| compound | space group | method | elastic stiffness coefficient c$_{33}$ [GPa] | elastic stiffness coefficient c$_{44}$ [GPa] | ν$_{H}$ | longitudinal wave velocity of the polycrystalline aggregate [km/s] | speed of sound (shear waves, polycrystal) [km/s] | elastic Debye temperature θ$_{D}$ [K] |
|---|---|---|---|---|---|---|---|---|
| SrCu$_{2}$Si$_{2}$ | I4/mmm | PBEsol | 168.2 | 67.84 | 0.235 | 5.743 | 3.382 | 435.0 |